Calculated properties

When a neutral oxygen vacancy (V_O) (3-fold site) in RbKI₂O₆ (space group Pm, #6) (30-atom supercell, referenced to the pure elements) is calculated with AM05 (remark: doubtful: it includes the strain energy of another functional's geometry), the formation energy is 0.78 eV.
We ran r²SCAN+D3(BJ) on a chlorine atom occupying a sulfur lattice site (Cl_S) (site 7 of 10) in Ta₃NbMoS₁₀ (space group Cm, #8) (1/30 substitution) (remark: doubtful: the average over energy may be far from the value at the Fermi level itself, and can even change the other way) and found that its density of states within about 0.4 eV of the Fermi level is 0.504 states/eV per atom.
We ran HSE06 hybrid DFT on the (112̄0) La₂FePdO₆ surface (space group R3̄, #148) (d_slab = 8.5 Å) (remark: not the ground state) and found that its largest spin moment on one atom is 3.559 μB.
When TiTa₈ (space group I4/mmm, #139) is calculated with PET-MAD-S 1.6 (machine-learned potential), the lowest optical phonon at the zone centre (negative if imaginary) is 56.12 cm⁻¹.
We ran rMS-RPBEl on the (1 0 0) Ge-III surface (5.9 Å film with H-terminated surfaces) (remark: doubtful: it includes the strain energy of another functional's geometry) and found that its surface energy relative to the bulk and H2 molecules is 0.381 J/m².
We ran DFT (PBEsol) on the (0 1 0) Au₃In₅Sb surface (space group Imm2, #44) (d_slab = 7.0 Å) and found that its surface energy is 0.67 J/m2.
When the (101̄0) Pt₃Pd₂Zn₄ surface (space group P3̄m1, #164) (d_slab = 11.1 Å) is calculated with HISS, the calculated band gap is 0.00 eV.
We ran r2SCAN meta-GGA on the (11-20) surface of CdZn3Se2Te2 (space group R3m) (10.5 Å film) and found that its electron affinity is 3.73 eV.
When a neutral rubidium vacancy (V_Rb) in Rb₂AgCl₇ (space group C2/m, #12) (calculated in a cell of 40 atoms) is calculated with DD-RSH-CAM, the calculated widest gap near the Fermi level is 1.949 eV, the net spin moment of the cell is 1 μB and the largest spin moment on one atom is 0.111 μB.
We ran DFT (PBEsol) on a platinum atom occupying a silver lattice site (Pt_Ag) (next to 8 Ag and 4 Sn) in Ag₇In₂Ga₂Sn (space group Cmmm, #65) (1/14 substitution) and found that its substitution energy is -0.34 eV.
When a neutral antimony vacancy (V_Sb) (next to 3 Al and 1 Ga) in Ga₅Al₂As₅Sb₂ (space group Cm, #8) (42-atom supercell, referenced to the pure elements) is calculated with r²SCAN+D3(BJ) (remark: doubtful), the formation energy is 2.80 eV.
We ran DFT (PBEsol) on CrRh₂ (space group I4₁/amd, #141) and found that its bulk modulus is 253 GPa.
We ran DFT (PBEsol) on ZrCuGe (space group Pnma, #62) and found that its density of states within about 0.4 eV of the Fermi level is 0.442 states/eV per atom.
We ran WC on Cs2KIrH6 (space group Fm-3m) and found that its calculated widest gap near the Fermi level is 2.566 eV and its calculated gap between filled and empty levels is 2.566 eV.
When a niobium atom occupying a chromium lattice site (Nb_Cr) (8-fold site) in Cr₅BSi₃ (space group P6₃/mcm, #193) (1/20 substitution) is calculated with DFT (PBEsol), the density of states within about 0.4 eV of the Fermi level is 0.966 states/eV per atom, the spin polarisation near the Fermi level is -2.07 % and the largest spin moment on one atom is 0.507 μB.
When a copper atom occupying a chromium lattice site (Cu_Cr) in Cr₂Ir (space group Fd3̄m, #227) (1/16 substitution) is calculated with LAK, the density of states within about 0.4 eV of the Fermi level is 0.731 states/eV per atom.